monoclinic zirconium(IV) oxide (space group P2_1/c), Zr-site Sc complexed with O-site Cl, charge -1, spin 1/2, on the O site with 3 Zr at a mean 2.09 Å, about C1 symmetry, nucleus: O with 4 Zr at 2.11 to 2.30 Å, 2.11 Å from the atom with the most spin by r2SCAN on HSE06 geometries => nuclear quadrupole coupling constant of ¹⁷O -0.34 MHz, local spin population from Voronoi analysis 0.068 electrons
α-aluminum(III) oxide (space group R-3c), O-site N complexed with Al-site Ge, charge -1, spin 1/2, about C1 symmetry, nucleus: O with 3 Al at 1.82 to 1.98 Å and 1 Ge at 1.98 Å, 1.98 Å from the atom with the most spin, mean of 2 alike by r2SCAN on HSE06 geometries (remark: this charge is never the stable one) => nuclear quadrupole coupling constant of ¹⁷O 2.16 MHz, local spin population from Voronoi analysis 0.103 electrons
m-hafnium(IV) oxide, Hf-site Nb complexed with O-site N, charge +1, spin 1/2, on the O site with 3 Hf at a mean 2.08 Å, about C1 symmetry, nucleus: O with 3 Hf at 2.04 to 2.13 Å, 2.79 Å from the atom with the most spin by hybrid DFT (HSE06) (remark: this charge is never the stable one; the sign means little, as η is near 1) => nuclear quadrupole coupling constant of ¹⁷O 0.62 MHz, EFG asymmetry parameter η 0.92
ordered Hf0.5Zr0.5O2 (space group Pc), Hf-site Sb, polar orthorhombic phase, Hf and Zr in alternate (001) planes, charge 0, spin 1/2, about C1 symmetry, nucleus: O with 2 Zr at 2.11 to 2.23 Å, 1 Hf at 2.19 Å and 1 Sb at 2.33 Å, 2.33 Å from the atom with the most spin by r2SCAN on HSE06 geometries (remark: this charge is never the stable one) => nuclear quadrupole coupling constant of ¹⁷O -2.28 MHz, local spin population from Voronoi analysis 0.098 electrons
zircon-type hafnium(IV) silicate, H at an interstitial site complexed with O-site F, charge +1, spin 1/2, about C1 symmetry, nucleus: O with 1 Si at 1.61 Å and 2 Hf at 2.15 to 2.25 Å, 2.06 Å from the atom with the most spin by r2SCAN on HSE06 geometries (remark: this charge is never the stable one) => nuclear quadrupole coupling constant of ¹⁷O -2.83 MHz, local spin population from Voronoi analysis 0.085 electrons